{"compound": "1T-PtS₂", "system": "+3% (10-10) biaxial strain", "method": "rVV10", "wavenumber of the lowest-lying optical phonon at the Brillouin zone centre (negative if imaginary) [cm^-1]": 261.4}
{"compound": "wolframite WNiO₄", "system": "+1.5% biaxial strain parallel to (010), zero out-of-plane strain", "method": "MACE-MPA-0 (machine-learned potential)", "remark": "not the ground state", "wavenumber of the lowest-lying optical phonon at the Brillouin zone centre (negative if imaginary) [cm^-1]": 100.6}
{"compound": "tetragonal Al₂Ru", "space_group": "I4/mmm", "system": "uniaxially strained by +1.5% along [001]", "method": "r2SCAN", "wavenumber of the lowest-lying optical phonon at the Brillouin zone centre (negative if imaginary) [cm^-1]": 250.8}
{"compound": "MgScAlO4", "space_group": "Imma", "method": "PBEsol", "wavenumber of the lowest-lying optical phonon at the Brillouin zone centre (negative if imaginary) [cm^-1]": 150.2}
{"compound": "trigonal Rb₂CsCl₃", "space_group": "P-3m1", "method": "PET-MAD-S 1.6 (machine-learned potential)", "wavenumber of the lowest-lying optical phonon at the Brillouin zone centre (negative if imaginary) [cm^-1]": 48.71}
{"compound": "TeO2", "space_group": "Fdd2", "system": "+3% shear strain between [100] and [010]", "method": "PBEsol", "remark": "doubtful: it relaxed to a cell whose proportions differ from the given one's by over 8%", "wavenumber of the lowest-lying optical phonon at the Brillouin zone centre (negative if imaginary) [cm^-1]": 139.2}
{"compound": "orthorhombic ordered In₀.₂Al₀.₈Sb", "space_group": "Imm2", "system": "+1.5% (001) biaxial strain", "method": "PBEsol", "wavenumber of the lowest-lying optical phonon at the Brillouin zone centre (negative if imaginary) [cm^-1]": 42.52}
{"compound": "rhombohedral Mo₆Nb", "space_group": "R-3m", "method": "r2SCAN", "wavenumber of the lowest-lying optical phonon at the Brillouin zone centre (negative if imaginary) [cm^-1]": 179.8}